PBEsol+DMFT predicts that Ti3Al2 (space group R-3m) has a largest lasting magnetic moment of any d shell in the paramagnetic regime of 0.332 μB and a largest equal-time local magnetic moment of any d shell of 1.683 μB.
MS-B86bl predicts that a chromium-for-manganese substitution in B2 MnPd (space group Pm-3m) (1 in every 16 substituted) has a DOS within ~0.4 eV of EF of 0.513 states/eV per atom, a spin polarization near the Fermi level of -5.47 %, a net spin magnetic moment per cell of 0.269 μB and a maximum site-projected spin moment of 4.139 μB.
HSEsol gives La2Pd2Au3 (001) (space group C2/m) (d_slab = 20.1 Å) a calculated energy band gap of 0.00 eV.
rVV10 gives an isolated sheet of CuAs2Se (space group P3m1) (1 monolayer) an E_f of 0.12 eV atom⁻¹.
r²SCAN+SOC predicts that a neutral scandium vacancy (site 2 of 2) in Sc3Te4 (space group Cmmm) (28-atom supercell, Sc-rich conditions) (remark: doubtful: it includes the strain energy of another functional's geometry) has a defect formation enthalpy ΔHf of 1.58 eV.
DFT-r2SCAN predicts that ordered Zr0.75Ti0.25FeH (space group Fmm2) (remark: doubtful: the cells may be in different spin or electronic states, so their differences needn't come from the stated change) has a DOS within ~0.4 eV of EF of 0.442 states/eV per atom, a G_Hill of 69.53 GPa, an isotropic Young's modulus in the Voigt–Reuss–Hill (VRH) scheme of 175.3 GPa and a ΔH_mix relative to TiFeH (Pmma) and ZrFeH (Pmma) of -1.789 meV atom⁻¹.
r²SCAN+rVV10 gives an arsenic-for-sulfur substitution (next to 3 Mo) in TaMoS4 (space group P-6m2) (1 in every 16 substituted) (remark: doubtful: it includes the strain energy of another functional's geometry) a substitution energy of 1.97 eV.
r²SCAN+rVV10 predicts that Nb2NiGe2 (100) (space group C2/m) (d_slab = 17.1 Å) has a DOS within ~0.2 eV of EF of 0.434 states/eV per atom.
DFT-HSE06 predicts that Ir2CoNi (100) (space group I-4m2) (d_slab = 7.2 Å) (remark: doubtful: it includes the strain energy of another functional's geometry) has a surface energy γ of 0.99 J m⁻².
DD-r²SCANH predicts that KAgO2 (space group P2/m) (remark: doubtful: the step to a band edge, which was taken from another method's bands, may not hold here) has a calculated energy band gap of 2.71 eV.
PBEsol+DMFT gives the (110) surface of MgMnAu2 (space group Fm-3m) (9.0 Å film) a largest lasting magnetic moment of any d shell in the paramagnetic regime of 3.881 μB and a largest equal-time local magnetic moment of any d shell of 3.940 μB.
BEEF-vdW gives ordered YCuGe0.5Sn0.5 (space group P3m1) a DOS within ~0.2 eV of EF of 0.179 states/eV per atom.
DFT-PBEsol gives Cu5Ag4 (space group I4/mmm) a V/N of 13.7 Å³/atom.
MGGAC predicts that Rb2AgCl7 (100) (space group C2/m) (d_slab = 10.0 Å) has a calculated energy band gap of 1.11 eV.
DFT-HSE06 predicts that MgGeAsP (space group I212121) has a theoretical density of 3.627 g/cm3, a ⟨dNN⟩ of 2.414 Å, a lattice parameter a of 5.806 Å, a length of lattice vector b of 5.889 Å, a unit-cell parameter c of 10.87 Å and a mean separation ⟨d⟩ between phosphorus and its 4 closest neighbors of 2.446 Å.
DFT-r2SCAN predicts that Ca2AuZn2As3 (space group P63/mmc) has a lattice parameter a of 4.290 Å and a unit-cell parameter c of 21.86 Å.
DFT-PBEsol gives neutral interstitial antimony in Au3Sb2 (space group P21/c) (30-atom host supercell) (remark: doubtful: the cell, or its vacuum, may be too small for this result) a maximum host-atom displacement of 2.412 Å.
revTPSS gives a gallium-for-boron substitution in Al2BAs3 (space group I-4m2) (1 in every 5 substituted) (remark: doubtful: it includes the strain energy of another functional's geometry) a substitution energy of -2.04 eV.
DFT-r2SCAN predicts that Zr6RuTe2 (space group P-62m) has a DOS within ~0.4 eV of EF of 0.736 states/eV per atom, a G_Hill of 61.27 GPa, an isotropic Young's modulus in the Voigt–Reuss–Hill (VRH) scheme of 157.3 GPa, a C11 of 198.2 GPa, a C12 of 87.35 GPa and a C13 of 83.35 GPa.
DFT-PBEsol gives a carbon-for-sulfur substitution in V5S4 (space group I4/m) (1 in every 12 substituted) a substitution energy of 2.36 eV.
DFT-r2SCAN predicts that ScNaNb2O7 (space group C2) (remark: doubtful) has a hole conductivity effective mass (directional harmonic mean) of 2.669 m₀.
MACE-MPA-0 (machine-learned potential) predicts that Ta3V3N10 (space group Amm2) has an incompressibility of 193 GPa.
SevenNet-0 (machine-learned potential) predicts that Y3RhAl3Sn2 (space group P-62m) has an E_f of -0.78 eV atom⁻¹.
PBEsol+DMFT gives Zn2Cr3AlSe8 (space group R-3m) a largest lasting magnetic moment of any d shell in the paramagnetic regime of 3.241 μB and a largest equal-time local magnetic moment of any d shell of 3.437 μB.
SevenNet-0 (machine-learned potential) gives scheelite-type lutetium orthovanadate (101) (space group I41/a) (d_slab = 9.0 Å) a surface energy γ of 0.90 J m⁻².
DFT-PBEsol predicts that a slab model of the (110) surface of MgY2Sc (ca. 7 Å thick) has a calculated energy band gap of 0.00 eV.
DFT-HSE06 predicts that Sc4Pd2AgIn (space group R-3m) has a DOS within ~0.4 eV of EF of 0.514 states/eV per atom.
r²SCAN+SOC predicts that Sn substituting for Ga (site 3 of 3) in Y4ZnGa3 (space group Pmm2) (1 in 12) (remark: doubtful: it includes the strain energy of another functional's geometry) has a substitution energy of -0.23 eV.
DFT-r2SCAN predicts that an indium-for-silicon substitution in MgCu2SiS2Se2 (space group Fmm2) (1 in every 4 substituted) has a substitution energy of 0.35 eV.
PET-MAD-S 1.6 (machine-learned potential) predicts that a neutral tellurium antisite on the gallium site in BaGa2Se2Te2 (space group Cccm) (relative to the pure elements, supercell of 42 atoms) has a defect formation enthalpy ΔHf of 2.93 eV.
HSE06+D3 gives Sb4SeTe5 (space group P2/m) a median energy of optical excitations of 2.144 eV.
PBEsol+DMFT predicts that RhCoZnSn (space group F-43m) has a largest lasting magnetic moment of any d shell in the paramagnetic regime of 0.362 μB and a largest equal-time local magnetic moment of any d shell of 1.380 μB.